Simulation summary

## Si(111) surface capped with one H per outermost atom and then modified by adding HF at an areal density of 0.9 nm⁻², recoil ejection of H from the surface, kick along the outward normal to the H atom, which has 1 H-Si bond to the surface and lies 0.69 Å below the highest atom, 1.15 nm² cell at 0 K, one trajectory after a recoil of 3.647 eV
r2SCAN molecular dynamics results
magnetic moment within the H's atomic spheres (at 2.15 fs): 0.00 μB
magnetic moment within the H's atomic spheres (at 4.97 fs): 0.00 μB
magnetic moment within the H's atomic spheres (at 9.24 fs): 0.32 μB
magnetic moment within the H's atomic spheres (at 15.44 fs): 0.36 μB
magnetic moment within the H's atomic spheres (at 23.7 fs): 0.38 μB
magnetic moment within the H's atomic spheres (at 34.2 fs): 0.38 μB